Computed values

LDA gives Pb4CdS5 [R-3m] (remark: doubtful: the gap is so narrow that the bands may be inverted) a hole effective mass (harmonic mean over directions) of 0.177 m_0.
PBEsol gives Ag$_2$TeF$_6$ [P-31m, trigonal] (remark: doubtful: it relaxed to a cell whose proportions differ from the given one's by over 8%) a hole effective mass (harmonic mean over directions) of 0.997 m_0, an elastic constant C$_{11}$ of 53.18 GPa, an elastic constant C$_{12}$ of 46.70 GPa, an elastic constant C$_{13}$ of 59.23 GPa and an elastic constant C$_{33}$ of 82.19 GPa.
AK13 gives AuVO$_3$ [Cm, monoclinic] a hole effective mass (harmonic mean over directions) of 1.213 m_0.
r2SCAN predicts that Ga$_2$BP$_3$ [Cmc2$_1$, orthorhombic] has a hole effective mass (harmonic mean over directions) of 0.306 m_0, a highest Γ-point phonon frequency of the simulation cell of 697.5 cm⁻¹ and an enthalpy of mixing ΔH$_{mix}$ from the P63mc end members GaP and BP of 91.21 meV per atom.
PBEsol gives CsHgF [P4/nmm] a hole effective mass (harmonic mean over directions) of 1.130 m_0, a Voigt–Reuss–Hill shear modulus of 7.55 GPa, a Young's modulus (Voigt–Reuss–Hill average) of 19.96 GPa, an elastic constant C$_{11}$ of 32.59 GPa and an elastic constant C$_{12}$ of 22.99 GPa.
r2SCAN predicts that H$_2$AlCoO$_4$ [Cm, monoclinic] (remark: doubtful) has a hole effective mass (harmonic mean over directions) of 4.271 m_0.
SCAN+rVV10 gives BiSb$_3$Se$_6$ [Cm, monoclinic] (remark: doubtful: the gap is so narrow that the bands may be inverted) a hole effective mass (harmonic mean over directions) of 0.291 m_0.
rev-vdW-DF2 gives ScAlPAs [Cc, monoclinic] a hole effective mass (harmonic mean over directions) of 1.516 m_0.
r2SCAN gives CsNa$_2$ScP$_2$O$_8$ [P-3m1, trigonal] (remark: doubtful) a hole effective mass (harmonic mean over directions) of 2.588 m_0.
PBEsol gives Zn$_4$Se$_3$Te [P3m1, trigonal] a hole effective mass (harmonic mean over directions) of 0.243 m_0, a Voigt–Reuss–Hill shear modulus of 26.58 GPa, a Young's modulus (Voigt–Reuss–Hill average) of 69.48 GPa, an elastic constant C$_{11}$ of 97.45 GPa and an elastic constant C$_{12}$ of 44.79 GPa.
r2SCAN+rVV10 gives HfSeH2 [R-3m] a hole effective mass (harmonic mean over directions) of 0.563 m_0.
TM gives Ca$_3$SeSiC$_2$ [Cmmm, orthorhombic] (remark: doubtful) a hole effective mass (harmonic mean over directions) of 0.750 m_0.